Crystal	Space group	Theory	Result
Ba3BiP	P21/c	r2SCAN+rVV10	average Bader volume of Ba 32.3 Å³; average Bader volume of Bi 60.7 Å³; average Bader volume of P 43.9 Å³
lanthanum zinc germanide (La2Zn2Ge3)	Cmcm, orthorhombic	r2SCAN	average Bader volume of La 22.9 Å³; average Bader volume of Zn 16.8 Å³; average Bader volume of Ge 24.4 Å³
YRhGe3	Pmn21	r2SCAN	average Bader volume of Y 15.7 Å³; average Bader volume of Rh 20.4 Å³; average Bader volume of Ge 20.1 Å³
Cr-Ni-Pt compound Cr2NiPt5	Pbam, orthorhombic	r2SCAN	average Bader volume of Cr 9.5 Å³; average Bader volume of Ni 10.5 Å³; average Bader volume of Pt 17.0 Å³
In7Sb	Fm-3m	r2SCAN	average Bader volume of In 26.0 Å³; average Bader volume of Sb 31.8 Å³
Hf-Nb-Al compound Hf2Nb2Al3	P6/mmm, hexagonal	r2SCAN	average Bader volume of Hf 17.0 Å³; average Bader volume of Nb 19.3 Å³; average Bader volume of Al 17.3 Å³
BaSr7MnTi7O24	R3m, rhombohedral	r2SCAN+U	average Bader volume of Ba 19.8 Å³; average Bader volume of Sr 15.4 Å³; average Bader volume of Mn 6.7 Å³; average Bader volume of Ti 6.6 Å³; average Bader volume of O 12.4 Å³
La-Co-Ga compound LaCo2Ga2	Fmmm, orthorhombic	r2SCAN	average Bader volume of La 20.9 Å³; average Bader volume of Co 16.4 Å³; average Bader volume of Ga 16.9 Å³
silver zinc manganese selenide (AgZnMn4Se8)	F-43m, cubic	r2SCAN	average Bader volume of Ag 22.3 Å³; average Bader volume of Zn 15.4 Å³; average Bader volume of Mn 11.2 Å³; average Bader volume of Se 28.1 Å³
calcium lanthanum silver silicide (CaLaAgSi3)	Fmmm, orthorhombic	r2SCAN	average Bader volume of Ca 14.4 Å³; average Bader volume of La 23.0 Å³; average Bader volume of Ag 24.1 Å³; average Bader volume of Si 23.8 Å³
Fr-Mg-Sn compound Fr2MgSn	Cmcm, orthorhombic	r2SCAN	average Bader volume of Fr 51.2 Å³; average Bader volume of Mg 20.8 Å³; average Bader volume of Sn 77.1 Å³
lanthanum ruthenium iridium phosphide (LaRuIrP2)	P4/nmm, tetragonal	r2SCAN	average Bader volume of La 19.2 Å³; average Bader volume of Ru 17.0 Å³; average Bader volume of Ir 18.9 Å³; average Bader volume of P 14.9 Å³
Sc-Co-Cu compound Sc2CoCu	Fm-3m, cubic	r2SCAN	average Bader volume of Sc 11.2 Å³; average Bader volume of Co 21.9 Å³; average Bader volume of Cu 21.0 Å³
silver ruthenium fluoride (Ag2RuF6)	C2/m, monoclinic	r2SCAN	average Bader volume of Ag 18.6 Å³; average Bader volume of Ru 10.7 Å³; average Bader volume of F 14.1 Å³
Y-Pd-Ga compound Y3Pd5Ga6	Pmmn, orthorhombic	r2SCAN	average Bader volume of Y 15.3 Å³; average Bader volume of Pd 21.4 Å³; average Bader volume of Ga 16.3 Å³
Cu3PTe4	Pmn2_1, orthorhombic	r2SCAN+rVV10	average Bader volume of Cu 16.5 Å³; average Bader volume of P 21.5 Å³; average Bader volume of Te 32.5 Å³
RbLi6SbO6	R-3m	r2SCAN	average Bader volume of Rb 21.4 Å³; average Bader volume of Li 2.9 Å³; average Bader volume of Sb 9.2 Å³; average Bader volume of O 15.7 Å³
gadolinium copper oxide (GdCuO3)	Pnma, orthorhombic	r2SCAN	average Bader volume of Gd 13.7 Å³; average Bader volume of Cu 8.3 Å³; average Bader volume of O 12.0 Å³
Ca-Ag-In compound CaAg4In6	I-42m, tetragonal	r2SCAN	average Bader volume of Ca 16.3 Å³; average Bader volume of Ag 21.8 Å³; average Bader volume of In 27.0 Å³
GaPSe2S2	C2	r2SCAN+rVV10	average Bader volume of Ga 13.6 Å³; average Bader volume of P 12.6 Å³; average Bader volume of Se 30.9 Å³; average Bader volume of S 27.9 Å³
francium ytterbium iodide (FrYbI3)	Cmcm, orthorhombic	r2SCAN+rVV10	average Bader volume of Fr 43.3 Å³; average Bader volume of Yb 18.3 Å³; average Bader volume of I 51.8 Å³
nickel iridium germanide (NiIrGe2)	Pmn2_1, orthorhombic	r2SCAN	average Bader volume of Ni 11.9 Å³; average Bader volume of Ir 18.9 Å³; average Bader volume of Ge 13.8 Å³
C24H30B2N2O2	P-1, triclinic	r2SCAN+rVV10	average Bader volume of C 9.9 Å³; average Bader volume of H 6.6 Å³; average Bader volume of B 1.9 Å³; average Bader volume of O 14.2 Å³; average Bader volume of N 11.8 Å³
C13H11Cl2N3O3	P21	r2SCAN+rVV10	average Bader volume of C 9.3 Å³; average Bader volume of H 4.6 Å³; average Bader volume of O 18.3 Å³; average Bader volume of N 13.4 Å³; average Bader volume of Cl 28.3 Å³
Ca-In-Sn compound CaIn3Sn2	Cmmm, orthorhombic	r2SCAN	average Bader volume of Ca 15.0 Å³; average Bader volume of In 28.3 Å³; average Bader volume of Sn 30.1 Å³
LaYRu2Zn	Imm2	r2SCAN	average Bader volume of La 21.6 Å³; average Bader volume of Y 16.0 Å³; average Bader volume of Ru 24.0 Å³; average Bader volume of Zn 17.6 Å³
Mn-Nb-Ga compound Mn2NbGa	P4/mmm, tetragonal	r2SCAN	average Bader volume of Mn 13.5 Å³; average Bader volume of Nb 15.9 Å³; average Bader volume of Ga 16.4 Å³
Mg-Zn-Ga compound Mg3Zn4Ga4	Immm, orthorhombic	r2SCAN	average Bader volume of Mg 6.7 Å³; average Bader volume of Zn 18.9 Å³; average Bader volume of Ga 23.7 Å³
scandium ruthenium germanide (Sc6Ru5Ge)	Immm, orthorhombic	r2SCAN	average Bader volume of Sc 10.1 Å³; average Bader volume of Ru 23.1 Å³; average Bader volume of Ge 23.1 Å³
palladium selenide (Pd3Se4)	R-3m, rhombohedral	r2SCAN+rVV10	average Bader volume of Pd 16.2 Å³; average Bader volume of Se 21.9 Å³
Y3As2S	Immm	r2SCAN	average Bader volume of Y 15.5 Å³; average Bader volume of As 32.9 Å³; average Bader volume of S 28.8 Å³
Gd-Cu-In compound Gd2Cu2In	P4/mbm, tetragonal	r2SCAN	average Bader volume of Gd 18.9 Å³; average Bader volume of Cu 20.6 Å³; average Bader volume of In 29.1 Å³